Calculated properties

| Crystal | Method | Remark | Barrier to pass through the sheet from its physisorption well [eV] |
|---|---|---|---|
| one H2 molecule on a freestanding defect-free 1H-WS2 single layer | HSE06-D3(BJ) on r2SCAN+rVV10 geometries | r2SCAN+rVV10 missed its lab check on the few such cases measured; assumes that the spin changes freely; the gas bonds to the opening on its way, and may stay there; the molecule splits and forms again on the way; partly strain, at r2SCAN+rVV10's lattice constant | 5.22 |
| HF (one molecule) on free-standing h-BN monolayer with a mono-H-terminated 13-atom pore (the three rings about one B, 9 rim atoms) | rev-vdW-DF2 on r2SCAN+rVV10 geometries | r2SCAN+rVV10 missed its lab check on the few such cases measured; partly strain, at r2SCAN+rVV10's lattice constant | 0.128 |
| one Ar atom on free-standing graphene with a trivacancy | RPBE-D3(0) on r2SCAN+rVV10 geometries | r2SCAN+rVV10 missed its lab check on the few such cases measured; assumes that the spin changes freely; partly strain, at r2SCAN+rVV10's lattice constant | 5.47 |
| one He atom on free-standing graphene with a trivacancy | HSE06-D3(BJ) on r2SCAN+rVV10 geometries | r2SCAN+rVV10 missed its lab check on the few such cases measured; assumes that the spin changes freely; partly strain, at r2SCAN+rVV10's lattice constant | 1.36 |